Calculated properties

We ran PBE on the neutral point defect V_Ga in a sheet of GaTe (supercell size: 36 atoms) (remark: doubtful) and found that its work function is 5.20 eV.
When an atomically thin sheet of HfS₂Se₂Sn (Pm, monoclinic) (1 ML) is calculated with LDA (remark: doubtful), the work function is 6.02 eV.
We ran PBEsol on the (010) face of C₄HfNbTa₂ (C2/m, monoclinic) (7.9 Å thick film) and found that its work function is 3.83 eV.
When a (110) thin film of CoSi₂ (about 8 Å thick, with iron in place of the outermost silicon) is calculated with BLYP, the work function is 4.08 eV.
We ran r²SCAN on the (100) face of Al₄CuRu (I422, tetragonal) (8.9 Å thick film) and found that its work function is 4.40 eV.
When the (112̄0) face of GaIn₂SeTe₂ (P3m1, trigonal) (6.3 Å thick film) is calculated with PBEsol, the work function is 4.61 eV.
We ran optB88-vdW on the (110) face of bcc Ta (13.9 Å thick film) and found that its work function is 5.08 eV. Measurements on it find a work function of 4.8 eV (bcc, single crystal, (110) face, thermionic emission).
We ran PBE+D3(BJ) on an atomically thin sheet of MoReS₄ (Cm, monoclinic) (1 ML) and found that its work function is 4.48 eV.
We ran LDA on the (0001) face of ε-Fe (5.7 Å thick film) (remark: doubtful) and found that its work function is 5.48 eV. As measured, Fe (α) has a work function of 4.5 eV (Richardson value, thermionic emission).
When the (100) face of ordered Ta₀.₅Nb₀.₅As₀.₅P₀.₅ (Imm2, orthorhombic) (5.0 Å thick film) is calculated with PBE, the work function is 4.65 eV.
When an atomically thin sheet of ClY (R3̄m, rhombohedral) (thickness of 3 layers) is calculated with LDA, the work function is 4.90 eV.
When the (100) face of CoFePd (I4mm, tetragonal) (7.2 Å thick film) is calculated with PBE, the work function is 4.23 eV.
When the (110) face of zinc-blende FeN (F4̄3m, cubic) (4.4 Å thick film) is calculated with RPBE (remark: doubtful), the work function is 4.16 eV.
When the (112̄0) face of MoN₄Nb₂Ti (P6̄m2, hexagonal) (5.8 Å thick film) is calculated with r²SCAN, the work function is 3.65 eV.
We ran PW91 on the (001) surface of WGeSi (Cmcm) (9.2 Å film) and found that its work function is 4.52 eV.
We ran PBE+D3(BJ) on an atomically thin sheet of ordered W₀.₅Mo₀.₅Te₂ (Pmn2₁, orthorhombic) (1 ML) and found that its work function is 4.39 eV.
We ran PBE on the (110) face of BiNb (I4₁md, tetragonal) (4.1 Å thick film) and found that its work function is 4.28 eV.
We ran r²SCAN on the (110) face of AuGaLi₂ (F4̄3m, cubic) (10.9 Å thick film) and found that its work function is 3.88 eV.
We ran PBE on the (112̄0) face of Be₂Co₄GaGe (R3̄m, rhombohedral) (3.8 Å thick film) and found that its work function is 4.43 eV.
We ran rVV10 on a (101̄0) thin film of PbPt (about 11 Å thick, with bismuth in place of the outermost lead) and found that its work function is 4.40 eV.
We ran PBEsol on a (101̄0) thin film of AuCuSn₂ (about 7 Å thick, with indium in place of the outermost tin) and found that its work function is 3.96 eV.
We ran PBEsol on the (110) face of FeMnNi₂ (P4/mmm, tetragonal) (7.4 Å thick film) and found that its work function is 4.11 eV.
When the (110) face of NiSi₂ (Fm3̄m, cubic) (7.7 Å thick film) is calculated with PBE, the work function is 4.60 eV. In the lab, NiSi2 (Fm-3m) shows a work function of 5.03 eV.
We ran PBEsol on an atomically thin sheet of HfSeTe and found that its work function is 4.81 eV.